Simulation summary

Task: estimate the r²SCAN+rVV10 result for ScSbS3 (space group #11).
Answer: formation enthalpy -1.20 eV atom⁻¹

Task: estimate the r2SCAN meta-GGA result for Ba2CaMoO6 (space group Fm-3m).
Answer: calculated density 5.70 g/cc, E_hull (compound itself excluded from the hull) -46 meV per atom and cohesive energy per atom 5.83 eV atom⁻¹

Q: What does r2SCAN meta-GGA give for the AgCs4Sb2Cl12 (100) surface (space group #123) (remark: perhaps lowered by a distortion)?
A: The E_surf is 0.15 J/m².

Task: estimate the G₀W₀@r²SCAN result for In2Cu2O5 (space group #18) (start: r²SCAN).
Answer: fundamental gap from single-shot GW on top of r²SCAN 1.97 eV, spin-conserving E_g^dir (G0W0/r²SCAN) 2.32 eV, CBM spin splitting (G0W0, r²SCAN starting point) 0.00 eV and VBM spin splitting from G0W0 with an r2SCAN starting point 0.00 eV

Task: estimate the r2SCAN meta-GGA result for Zn2Ti3O8 (space group Cmce).
Answer: average volume per atom 11.4 Å^3/atom

Q: What does r2SCAN meta-GGA give for W3SiN6 (space group #8)?
A: The average volume per atom is 10.5 Å^3/atom.

Q: What does r²SCAN+rVV10 give for IrO3F (space group #2)?
A: The formation enthalpy is -0.88 eV atom⁻¹.

Task: estimate the r²SCAN+rVV10 result for SnZnCdSb2Se (space group #156).
Answer: rigidity modulus 20 GPa and Young's modulus 53 GPa

Task: estimate the r²SCAN+rVV10 result for SnHgSe (space group #67).
Answer: incompressibility 33 GPa

Task: estimate the r2SCAN meta-GGA result for Sr2LaSi (space group Cmcm).
Answer: calculated density 3.50 g/cc, E_hull (compound itself excluded from the hull) 69 meV per atom, cohesive energy per atom 3.40 eV atom⁻¹ and DOS at E_F 0.75 per eV per atom

Q: What does r2SCAN meta-GGA give for Mn2CrSr2P2O2 (space group #139)?
A: The net magnetization is 0.00 μ_B/atom.

Q: What does r2SCAN meta-GGA give for MgHfMn2 (space group Pmc21)?
A: The net magnetization is 0.00 μ_B/atom.